Simulation summary

an unsupported w-AlN(0001) film (P6_3mc, 6 cation layers) (2×2 surface unit cell (33 Å²) with 3 each of OH⁻ and H⁺ adsorbed on the positive and negative sides, respectively) was studied in r2SCAN on r2SCAN+rVV10 geometries (remark: not checked against measurements; sensitive to the arrangement of H), where its difference in vacuum energy level, positively poled face minus negatively poled face equals 1.61 eV.
the TS for the gas-phase reaction of MoCl5 with Si(OCH3)(OSiH3)3 to give Mo(CH3O)Cl4 and SiCl(OSiH3)3 (doublet path; second reactant: a molecular model of a methoxy group; surface modeled: silica) was studied in ωB97X-D3(BJ), where its Si-Cl distance (forming bond) equals 2.29 Å and its Si–Cl Mayer bond order (forming bond) equals 0.60.
Within a collision-limit estimate on ωB97M-V//PBE0-D3(BJ), the gas-phase reaction ZrCl3 → ZrCl2 + Cl (remark: not checked against measurements; a ground state's spin is unsure) is found to have a maximum possible log10 k∞ at 200 °C, k∞ in s⁻¹ of -39.7, a maximum possible log10 k∞ at 300 °C, k∞ in s⁻¹ of -29.8 and a maximum possible log10 k∞ at 400 °C, k∞ in s⁻¹ of -22.9.
a single gas-phase pair of neutral Se and Zr atoms (lowest state found, E_int/Vnn, with Vnn the nuclear repulsion energy) was studied in scalar-relativistic r2SCAN (remark: not checked against measurements; r2SCAN's free Zr atom has a configuration that isn't the lowest in CCSD(T)), where its φ(r = 1.6 Å) equals 0.000852, its φ(r = 1.8 Å) equals 6.88e-05, its φ(r = 2 Å) equals -0.000358 and its φ(r = 2.2 Å) equals -0.000562.